| crystal | system | theory | remark | result |
|---|---|---|---|---|
| reaction Al(N(CH3)2)2(CH3)* → Al(N(CH3)2)(CH3)* + N(CH3)2* on Al-terminated D023-ZrAl3(110) | - | harmonic transition-state theory on r2SCAN+rVV10//rev-vdW-DF2 | the same calculation in rev-vdW-DF2 missed its lab check on barriers | log10 k_fwd (s⁻¹) at 200 °C 6.9; log10 k_fwd (s⁻¹) at 300 °C 8.0; log10 k_fwd (s⁻¹) at 400 °C 8.8; common logarithm of the rate constant of the back reaction in s⁻¹ per site, at 300 °C and unit coverages 3.4; reactive sticking coefficient at 300 °C (log10) 0.0 |
| CH₃OH* → CH₃O* + H* on Ru(0001) precovered with 2.9 PF₃/nm² | 1.02 nm² of surface per periodic cell | harmonic transition-state theory on RPBE//rev-vdW-DF2 | - | log10 k_fwd (s⁻¹) at 200 °C 4.0; log10 k_fwd (s⁻¹) at 300 °C 5.6; log10 k_fwd (s⁻¹) at 400 °C 6.7; common logarithm of the rate constant of the back reaction in s⁻¹ per site, at 300 °C and unit coverages 2.5 |
| the reaction CF* → C* + F* on Ir(100) | - | harmonic transition-state theory on RPBE//rev-vdW-DF2 | - | log10 k_fwd (s⁻¹) at 200 °C -0.9; log10 k_fwd (s⁻¹) at 300 °C 1.6; log10 k_fwd (s⁻¹) at 400 °C 3.3; common logarithm of the rate constant of the back reaction in s⁻¹ per site, at 300 °C and unit coverages 2.2 |
| reaction SiH₃CH₃* → CH₃* + SiH₃* on Si-terminated tetragonal WSi₂(112) precovered with 14.5 Si per nm² | 1.24 nm² of surface per periodic cell | harmonic transition-state theory on optB88-vdW//rev-vdW-DF2 | the same calculation in rev-vdW-DF2 missed its lab check on clean surfaces' barriers; the surface itself rearranges; the layer rearranges into a lower form than its reference; an adsorbed state may be short-lived; the search may have missed a lower arrangement of the layer | log10 k_fwd (s⁻¹) at 200 °C -8.2; log10 k_fwd (s⁻¹) at 300 °C -4.7; log10 k_fwd (s⁻¹) at 400 °C -2.2 |
| SiH₄* + I* -> SiH₃* + HI* on Si/Ti-terminated Ti₅Si₃ (0001) | - | harmonic transition-state theory on rev-vdW-DF2 | this method missed its lab check on barriers; the program warned about an electronic state; a much lower path may exist; the path's real top is probably higher; only an estimate, as no saddle converged | log10 of the forward rate constant in s⁻¹ at 200 °C, per site at unit coverages -18.7; log10 of the forward rate constant in s⁻¹ at 300 °C, per site at unit coverages -13.0; log10 of the forward rate constant in s⁻¹ at 400 °C, per site at unit coverages -9.0; common logarithm of the rate constant of the back reaction in s⁻¹ per site, at 300 °C and unit coverages 7.0 |
| Rh(CH₂CHCH₂)(CO)₂* → Rh(CH₂CHCH)(CO)₂* + H* on Rh(211) precovered with 7.5 O/nm² | 1.07 nm² of surface per periodic cell | harmonic transition-state theory on r2SCAN+rVV10//rev-vdW-DF2 | the same calculation in rev-vdW-DF2 missed its lab check on clean surfaces' barriers; the layer rearranges into a higher form than its reference, and a lower one may exist; the slab's lower magnetic state isn't used; may be too fast, as any rise to the separated fragments isn't counted | log10 k_fwd (s⁻¹) at 200 °C 7.4; log10 k_fwd (s⁻¹) at 300 °C 8.4; log10 k_fwd (s⁻¹) at 400 °C 9.0; log10 of the reactive sticking probability at 300 °C, assuming no blocking by the layer 0.0 |
| elementary step *HfNCl₃ → *HfCl₃ + *N on the Hf/N-terminated (100) facet of HfN | - | harmonic transition-state theory on RPBE//rev-vdW-DF2 | the saddle has no imaginary mode on a rigid slab; the barrier may be too low, as DFT didn't follow the whole path | log10 k_fwd (s⁻¹) at 200 °C -28.3; log10 k_fwd (s⁻¹) at 300 °C -21.1; log10 k_fwd (s⁻¹) at 400 °C -16.1; common logarithm of the rate constant of the back reaction in s⁻¹ per site, at 300 °C and unit coverages 3.2 |
| reaction Ni(iPr-dad)2* → Ni(CH3CH(CH3)NCHCHNC(CH3)CH3)(iPr-dad)* + H* on Ni/Si-terminated NiSi(111) precovered with 3.9 I per nm² | 1.54 nm² cell, iPr-dad: 1,4-diisopropyl-1,4-diazabutadiene | harmonic transition-state theory on RPBE//rev-vdW-DF2 | may be too fast, as any rise to the separated fragments isn't counted; the reactant is unbound in this method, so this means little | log10 k_fwd (s⁻¹) at 200 °C -6.1; log10 k_fwd (s⁻¹) at 300 °C -3.1; log10 k_fwd (s⁻¹) at 400 °C -1.0 |
| reaction Ru(acac)2(CO)2* + H* → Ru(acac)(CO)2* + Hacac* on Al/Ru-terminated RuAl(110) | Hacac: acetylacetone (enol), acac: acetylacetonate | harmonic transition-state theory on r2SCAN+rVV10//rev-vdW-DF2 | the same calculation in rev-vdW-DF2 missed its lab check on barriers; the energy of spin polarization is rev-vdW-DF2's; the saddle is only one stage's, and another may be higher; DFT didn't follow the whole path; the slab's lower magnetic state isn't used | log10 of the forward rate constant in s⁻¹ at 200 °C, per site at unit coverages -13.9; log10 of the forward rate constant in s⁻¹ at 300 °C, per site at unit coverages -8.9; log10 of the forward rate constant in s⁻¹ at 400 °C, per site at unit coverages -5.4; common logarithm of the rate constant of the back reaction in s⁻¹ per site, at 300 °C and unit coverages -12.1 |
| HCHO* → CH₂* + O* on Mo(110) precovered with 12.5 CO/nm² | 1.12 nm² of surface per periodic cell | harmonic transition-state theory on optB88-vdW//rev-vdW-DF2 | the same calculation in rev-vdW-DF2 missed its lab check on clean surfaces' barriers | log10 k_fwd (s⁻¹) at 200 °C 4.0; log10 k_fwd (s⁻¹) at 300 °C 5.6; log10 k_fwd (s⁻¹) at 400 °C 6.8; common logarithm of the rate constant of the back reaction in s⁻¹ per site, at 300 °C and unit coverages -5.1 |
| c-[C(CH₂O)CHCHCHCH]* + O* → c-[C(CHO)CHCHCHCH]* + OH* on Pt(111) | - | harmonic transition-state theory on rev-vdW-DF2 | this method missed its lab check on barriers | log10 of the forward rate constant in s⁻¹ at 200 °C, per site at unit coverages 2.0; log10 of the forward rate constant in s⁻¹ at 300 °C, per site at unit coverages 4.0; log10 of the forward rate constant in s⁻¹ at 400 °C, per site at unit coverages 5.4; common logarithm of the rate constant of the back reaction in s⁻¹ per site, at 300 °C and unit coverages -0.8 |
| the reaction Ni(CH2CHCH2)(Cp)* → Ni(CH2CHCH)(Cp)* + H* on Ni-terminated δ-Ni2Si(100) (axes b < a < c) precovered with 2.9 N(CH3)2 per nm² | 1.05 nm² cell | harmonic transition-state theory on rev-vdW-DF2 | this method missed its lab check on clean surfaces' barriers; the layer rearranges into a higher form than its reference, and a lower one may exist; an adsorbate's ring lies on the surface, and has nearly left its metal; the surface itself rearranges; may be too fast, as any rise to the separated fragments isn't counted | log10 k_fwd (s⁻¹) at 200 °C 6.8; log10 k_fwd (s⁻¹) at 300 °C 7.9; log10 k_fwd (s⁻¹) at 400 °C 8.7 |